Simulation summary

1. HfTiNbSn (P4mm, no. 99): PET-OMat-S (machine-learned potential) isotropic shear modulus μ (Hill approximation) 47.14 GPa, isotropic Young's modulus in the Voigt–Reuss–Hill (VRH) scheme 124.8 GPa, second-order elastic constant C11 153.7 GPa, second-order elastic constant C12 116.6 GPa, second-order elastic constant C13 83.74 GPa, second-order elastic constant C33 185.7 GPa
2. Pt₉Cu₃B₅ (P6̄2m, no. 189), neutral B-on-Pt antisite defect (3-fold site), periodic cell with 34 atoms: DFT (r2SCAN) mean outward relaxation of the nearest neighbours around the defect -0.610 Å, maximum displacement of a host atom from its unrelaxed position 0.930 Å
3. MgSc4PdCu2 (R-3m), Au substituting for Pd, 1 in 4: r2SCAN-L mean density of states in a window of roughly ±0.4 eV centred on E_F 0.839 states/eV per atom
4. Mg₃VO₄ (Pm3̄m, no. 221), neutral vanadium vacancy, periodic cell with 32 atoms: hybrid DFT (HSE06) computed energy gap between occupied and unoccupied states 1.546 eV, cell spin magnetic moment 1 μB, largest on-site spin moment 2.615 μB
5. SrCaGaSi (Amm2), neutral Sr vacancy, 28-atom cell: DFT (r2SCAN) mean outward relaxation of the nearest neighbours around the defect 0.014 Å, maximum displacement of a host atom from its unrelaxed position 0.157 Å
6. SrBi₂O₄ (C2/m, no. 12), substitutional Cd on the Bi site (site 1 of 2), 1 in every 8 substituted: hybrid DFT (HSE06) computed energy gap between occupied and unoccupied states 1.711 eV, cell spin magnetic moment 1 μB, largest on-site spin moment 0.659 μB
7. SnZnTe₂ (P6₃mc, no. 186): DFT (r2SCAN) average electron effective mass 0.29 m_0
8. ScAgSe₂ (P2₁2₁2₁, no. 19), (001) facet, d_slab = 13.1 Å: optPBE-vdW EA 5.10 eV